Simulation summary

Ba4Zn6As6O in P-4m2 by r²SCAN+rVV10 => magnetization M 0.00 Bohr magnetons per atom
NaSr5GdMg5O12 in P21/m by r2SCAN meta-GGA (remark: the magnetic order is undecided) => largest local moment 6.89 Bohr magnetons, saturation magnetization 0.26 T, energy of the lowest non-ferromagnetic order relative to the ferromagnetic state 0.0 meV per magnetic atom
Cs2Te in Pnma by DD-r²SCANH with spin-orbit coupling => E_g^dir − E_g (DD-r2SCANH) 0.00 eV
rhombohedral AgAu₅ in R32, #155, (11-20) surface by r2SCAN meta-GGA => surface energy per unit area 0.90 J m⁻²
tetragonal RbW₁₈Mo₈Bi₄ in P4/mmm, #123 by r2SCAN meta-GGA => ΔH_f 0.04 eV/atom
cubic BaAuSb in F-43m, #216, (310) surface by r2SCAN meta-GGA (remark: perhaps lowered by a distortion) => surface energy per unit area 0.25 J m⁻²
La2SnSb2Se3 in P4/nmm, (001) surface by DFT (PBEsol) => surface energy per unit area 0.15 J m⁻²
Li3Co2Mn3O8 in Fmm2 by r²SCAN+U => elastic shear modulus 74 GPa, E-modulus 189 GPa